DFT results

Formula; Case; Functional; Remark; Switching barrier [meV per formula unit]
polar orthorhombic (space group No. 29) ZrO2 with Sc on 6.25% of cation sites, compensating V_O on 1.56% and uncompensated V_O on 1.56% of O sites; zero stress, single Zr30Sc2O62 SQS, lowest-energy unconstrained switching path found, 32 f.u. reversed; PBEsol; "not checked against measurements; a path that begins at a vacancy wasn't tried"; 34.3
ZnO in the wurtzite structure; uniform switching path through layered-hexagonal, (0001) film, ε_biax = +2%; HSE06 on r2SCAN+rVV10 geometries; not checked against measurements; 190.6
Mo-substituted orthorhombic Pca2_1 ZrO2 (Mo on 12.5% of cation sites) compensated by vacancies on 6.25% of cation sites; zero stress, single Zr26Mo4O64 SQS, lowest-energy unconstrained switching path found, 32 f.u. reversed; r2SCAN; not checked against measurements; 9.0
wurtzite Al0.75Sc0.25N containing 12.5 at.% boron relative to total cations; zero stress, single Al30Sc12B6N48 SQS, lowest-energy unconstrained switching path found, 48 f.u. reversed; r2SCAN; not checked against measurements; 44.6